Calculated properties

formula & symmetry & case & method & remark & substitutional energy [eV] \\
\hline
fergusonite lutetium niobate & - & P-for-O substitution (P$_{\mathrm{O}}$) (3-fold site), on 1 of 16 sublattice sites & HSE06 & - & 7.76 \\
Rh3S8 & R-3 & P substituting for S (4-fold site), 1 in 24 & PBEsol & - & -1.00 \\
B2 RuAl & Pm-3m & Hf substituting for Al, 1 in 16 & PBEsol & - & -0.33 \\
potassium dichloroiodate(I) (KICl$_2$) & R$\bar{3}$m, rhombohedral & Se-for-I substitution (Se$_{\mathrm{I}}$), on 1 of 7 sublattice sites & r2SCAN & - & 1.55 \\
V$_5$Mo intermetallic & P$\bar{3}$m1, trigonal & W-for-vanadium substitution (W$_{\mathrm{V}}$) (site 1 of 3), on 1 of 30 sublattice sites & MS-B86bl & doubtful: it includes the strain energy of another functional's geometry & -0.21 \\
Ta3Nb5P8 & Cm & C substituting for P (site 4 of 8), 1 in 16 & r2SCAN+SOC & doubtful: it includes the strain energy of another functional's geometry & 2.46 \\
YbPt2 & Fd-3m & Ir substituting for Pt, 1 in 16 & HSE06 & doubtful: it includes the strain energy of another functional's geometry & 0.78 \\
Y$_3$IrRhPtZn$_3$ & P3, trigonal & Ag-for-Rh substitution (Ag$_{\mathrm{Rh}}$), on 1 of 6 sublattice sites & r2SCAN & - & 1.15 \\
Mo$_3$S$_3$I & R$\bar{3}$, rhombohedral & Te-for-I substitution (Te$_{\mathrm{I}}$), on 1 of 4 sublattice sites & r2SCAN & - & 0.74 \\
copper antimony disulfide (CuSbS$_2$) & P$\bar{1}$, triclinic & Ni-for-Cu substitution (Ni$_{\mathrm{Cu}}$) (2-fold site), on 1 of 8 sublattice sites & HSE06 & doubtful: it includes the strain energy of another functional's geometry & -0.19 \\
c-zirconium(IV) nitride & - & Re-for-Zr substitution (Re$_{\mathrm{Zr}}$), on 1 of 12 sublattice sites & HSE06 & doubtful: it includes the strain energy of another functional's geometry & 5.87 \\
Y$_4$SiSeS$_2$ & P2/m, monoclinic & Hf-for-Y substitution (Hf$_{\mathrm{Y}}$) (next to 3 S, 1 Se and 2 Si), on 1 of 16 sublattice sites & BEEF-vdW & doubtful: it includes the strain energy of another functional's geometry & 1.59 \\
zirconium titanium nitride Zr$_3$Ti$_5$N$_8$ & F222, orthorhombic & C-for-N substitution (C$_{\mathrm{N}}$) (site 2 of 5), on 1 of 16 sublattice sites & PET-OMAD-S (machine-learned potential) & - & 1.73 \\
cadmium gallium hafnium oxide Cd$_3$Ga$_2$HfO$_8$ & P1, triclinic & Ag-for-Cd substitution (Ag$_{\mathrm{Cd}}$) (site 3 of 3), on 1 of 6 sublattice sites & SevenNet-l3i5+D3(BJ) (machine-learned potential) & - & 2.41 \\
ZrTaIr$_2$ intermetallic & P4/mmm, tetragonal & Ru-for-Ir substitution (Ru$_{\mathrm{Ir}}$), on 1 of 16 sublattice sites & r2SCAN & - & 0.47 \\
zeta-Cu$_{10}$Sn$_3$ & P6$_3$/m, hexagonal & Ga-for-Sn substitution (Ga$_{\mathrm{Sn}}$), on 1 of 6 sublattice sites & PET-OMat-S (machine-learned potential) & - & -0.22 \\
Pb7S3Se4 & Cm & Te substituting for Se (site 1 of 4), 1 in 12 & PET-OMAD-S (machine-learned potential) & - & 0.44 \\
indium gallium aluminum antimonide In$_4$GaAl$_3$Sb$_8$ & R3m, rhombohedral & Pb-for-In substitution (Pb$_{\mathrm{In}}$) (site 1 of 2), on 1 of 8 sublattice sites & rev-vdW-DF2 & doubtful: it includes the strain energy of another functional's geometry & 0.87 \\
Ga$_5$AlN$_5$As & P3m1, trigonal & Cd-for-Ga substitution (Cd$_{\mathrm{Ga}}$) (site 1 of 5), on 1 of 20 sublattice sites & PBEsol & doubtful & 1.59 \\
Ba2RuZnN & P4/mmm & C substituting for N, 1 in 6 & PBEsol & - & 2.30 \\
TiTaNbRh intermetallic & F$\bar{4}$3m, cubic & Zr-for-Ta substitution (Zr$_{\mathrm{Ta}}$), on 1 of 8 sublattice sites & r2SCAN & - & 0.16 \\
germanium(IV) sulfide (GeS$_2$) & I$\bar{4}$2d, tetragonal & Si-for-S substitution (Si$_{\mathrm{S}}$), on 1 of 20 sublattice sites & HSE06 & - & 2.58 \\
Al$_8$C$_3$N$_4$ & R$\bar{3}$m, rhombohedral & In-for-Al substitution (In$_{\mathrm{Al}}$) (next to 1 N), on 1 of 24 sublattice sites & HSE06 & doubtful: it includes the strain energy of another functional's geometry & 3.02 \\
MgY$_2$Ag intermetallic & Fm$\bar{3}$m, cubic & Pt-for-Ag substitution (Pt$_{\mathrm{Ag}}$), on 1 of 8 sublattice sites & PET-OMat-S (machine-learned potential) & - & -1.78 \\